DFT results

When phosphorus incorporated on the magnesium sublattice in MgO (charge +1, no free-carrier scattering, 1e20 defects/cm³) is calculated with HSE06 (partly with r2SCAN force constants) + T-matrix and Boltzmann transport (remark: the same calculation in r2SCAN missed its lab check on dopants that give free carriers; the defect's scattering is probably a little low), the reduction of the lattice thermal conductivity at 300 K is 27 % and the added thermal resistivity at 300 K is 6.6 m K/kW. We ran DFT-r2SCAN on Mn solute atom at an In lattice site, coherent TB on (111), in InAs in F$\bar{4}$3m, cubic (a rotation twin, charge -1) and found that its magnetic moment of Mn (on the site nearest the fault plane) is 4.43 μB and its magnetic moment of Mn (far from the fault) is 4.42 μB. When the etch step (*Si)(*SiH)2SiH + HBr(g) → (*Si)(*SiH)SiHBr + *SiH2 (HBr breaking the Si-Si chain bond) on H/Si(110) at a coverage of one H on every top-layer Si atom (1.25 nm² cell) is calculated with transition-state theory on rev-vdW-DF2//r2SCAN+rVV10 (remark: r2SCAN+rVV10 missed its lab check on barriers), the log10 of the rate of crossing the barrier in s⁻¹ (from the gas at 1 Torr, per free site, 25 °C) is -19.3, the log10 of the rate of crossing the barrier in s⁻¹ (from the gas at 1 Torr, per free site, 250 °C) is -9.7, the log10 of the rate of crossing the barrier in s⁻¹ (from the gas at 1 Torr, per free site, 600 °C) is -4.4, the log10 of the rate constant of crossing the barrier in s⁻¹ (from the adsorbed state, 25 °C) is -12.4 and the log10 of the rate constant of crossing the barrier in s⁻¹ (from the adsorbed state, 250 °C) is -1.8. We ran rev-vdW-DF2 on H/Al$_3$Ta(110) (Al-terminated surface) (1.4 H atoms/nm², most stable site) and found that its height of H above the clean surface's top atoms is 1.20 Å, its distance from H to the nearest Al is 1.81 Å and its Bader charge of H is -0.83 e. When Al on Au's site paired with one Au vacancy in AuAl in P21/m (cell with β = 92°) is calculated with DFT-r2SCAN (remark: not checked against measurements; a lower path may exist; the path runs obliquely to this direction), the migration volume (across (100)) is 5.3 Å³, the Vineyard attempt frequency (across (100)) is 17 THz and the magnitude of the saddle's imaginary frequency (across (100)) is 1.4 THz. When the aqueous cleavage of the Ga-O bond of Ga(OH)2(H2O)-OSn(OH)3 (a cluster model of an oxide of In, Ga, Zn or Sn, such as IGZO or ITO) by oxalic acid (3 further explicit waters, etchant at 1 mol/L, a path on which the metal first binds the new group) is calculated with r2SCAN-D4/SMD//B3LYP-D4 (remark: this method missed its lab check; the metal has fewer neighbors than in many solids, so may react far more easily than its film; the metal may hold too few waters; ωB97M-V's barriers on metals are below measured ones; forms with a further bridge, which can be much lower, were left out), the Gibbs energy barrier at 25 °C (largest rise from the reactants or any minimum reached first) is 64.4 kJ/mol and the log10 of the Eyring rate per bond in s⁻¹ (25 °C, 1 mol/L of etchant) is 1.5. When an O atom (of a hydroxyl; neighbours Ga at 2.04 Å (which has 5 O), In at 2.09 Å (6 O); H at 0.982 Å; 0.98 Å from the defect) at interstitial H (charge +1; as a hydroxyl; nearest metals In at 2.7 Å, Ga at 2.7 Å, In at 2.7 Å, Ga at 2.8 Å and In at 2.9 Å) in amorphous In-Ga oxide (In:Ga = 1:1) is calculated with HSE06 on r2SCAN geometries (remark: such values missed their lab check; a learned potential made the glass; includes a lasting rearrangement of the glass), the quadrupole coupling C_Q of ¹⁷O is -5.52 MHz and the field-gradient asymmetry η is 0.87. When the Ti + Ta system (two neutral atoms in free space) (lowest electronic state found, relative to the separate atoms) is calculated with scalar-relativistic PBE0 (remark: not checked against measurements), the interaction energy (0.3 Å apart) is 9007.8 eV, the interaction energy (0.35 Å apart) is 5999.9 eV, the interaction energy (0.4 Å apart) is 4092.3 eV, the interaction energy (0.45 Å apart) is 2848.4 eV, the interaction energy (0.5 Å apart) is 2033.7 eV and the interaction energy (0.6 Å apart) is 1106.7 eV. We ran DFT-r2SCAN on SiC in P6$_3$mc, hexagonal (4H polytype, in tension along [2-1-10], other stresses relaxed) (remark: on a k-mesh that may miss the band edges) and found that its computed band gap (at 27.5% tensile strain) is 0.00 eV, its computed band gap (at 30% tensile strain) is 0.00 eV, its computed band gap (at 32.5% tensile strain) is 0.00 eV, its computed band gap (at 35% tensile strain) is 0.00 eV and its computed band gap (at 37.5% tensile strain) is 0.00 eV. When 4H-SiC (P63mc) with In on 2.08% of the Si sites (1.0×10²¹ cm⁻³) (periodic array of neutral dopants, site beside 4 C (hexagonal), at the undoped r2SCAN lattice, site symmetry 3m, no spin-orbit coupling) is calculated with HSE06 on r2SCAN geometries (remark: not checked against measurements; another form is close in energy, and other methods may prefer it; its carriers are neither clearly free nor bound), the shift on doping of the lowest level into which the conduction band edge splits (minority spin) is 0.021 eV, the spectral weight of the lowest level into which the conduction band edge splits (minority spin) is 28 %, the shift on doping of the second-lowest level into which the conduction band edge splits (minority spin) is 0.070 eV, the spectral weight of the second-lowest level into which the conduction band edge splits (minority spin) is 57 %, the shift on doping of the third-lowest level into which the conduction band edge splits (minority spin) is 0.223 eV and the spectral weight of the third-lowest level into which the conduction band edge splits (minority spin) is 7 %. When the reaction N-H* + SiCl4 → N-SiCl3* + HCl (first ligand exchange) on α-cristobalite SiO2(101) with 4.9 NH2 per nm² (1.63 nm² cell) is calculated with transition-state theory on HSE06-D3(BJ)//r2SCAN+rVV10 with a CCSD(T) cluster correction (remark: r2SCAN+rVV10 missed its lab check on barriers; the surface is metastable, as it has a lower form), the log10 of the rate constant of crossing the barrier in s⁻¹ (from the adsorbed state, 300 °C) is 10.6 and the log10 of the rate constant of crossing the barrier in s⁻¹ (from the adsorbed state, 400 °C) is 11.0. When the C adatom on the (0001) surface of Ru in P6$_3$/mmc, hexagonal (unreconstructed, with the A step (close-packed, with a square microfacet), on the vicinal (01-19) surface with terraces 10.5 Å wide on average, between A and B steps in turn, one C per 8.1 Å of step, with C at the step, bonded to 1 Ru of the step's edge) is calculated with DFT-PBEsol (remark: not checked against measurements; on a coarse k-mesh; may be a saddle), the energy above its best site at the step is 2.44 eV. We ran r2SCAN+rVV10//rev-vdW-DF2 on the conversion of adsorbed C$_2$H$_5$ and adsorbed oxygen into adsorbed CH$_3$CH and adsorbed OH on Co(0001) (remark: the same calculation in rev-vdW-DF2 missed its lab check) and found that its activation barrier from the separately adsorbed reactants is 1.24 eV. When the gas-phase dissociative electron attachment e⁻ + BH2(vinyl) → BH(vinyl)⁻ (rearranged) + H is calculated with r2SCAN-D4//ωB97X-D3(BJ) (remark: not checked against measurements), the thermochemical threshold energy at 0 K is 1.99 eV. When the reaction Si-N + HF → Si-F + H-N of one molecule with one Si-N bond in amorphous SiBCN with 8% H (modelled as Si28B24N54C8H10) (at one 1.86 Å bond picked for a low transition state, with the attacked Si bonded to 3 N and 1 C, and the leaving N to 3 Si at angles of 107° and 119° to the bond, in the product) is calculated with r2SCAN+rVV10 (remark: the glass is a bond-switching model; the attacked bond doesn't fully break), the Bader charge of the attacked Si is 3.02 e, the Bader charge of the leaving N is -1.93 e, the Bader charge of the molecule's F is -0.89 e and the Bader charge of the transferred H is 0.43 e. When an O atom (bonded to 2 Ga and 2 Zn; 3.28 Å from the defect) at interstitial H (charge -1; as a hydroxyl; nearest metals Ga at 2.4 Å, Ga at 2.5 Å, Zn at 2.5 Å, Ga at 2.7 Å and Ga at 2.9 Å) in gallium zinc oxide (amorphous, 1 Ga per 1 Zn) is calculated with DFT-r2SCAN (remark: such values missed their lab check; a learned potential made the glass; metals trap two of the electrons, and in HSE06 such forms are almost never as stable as charge +1; includes a lasting rearrangement of the glass), the quadrupole coupling C_Q of ¹⁷O is 4.65 MHz and the field-gradient asymmetry η is 0.46.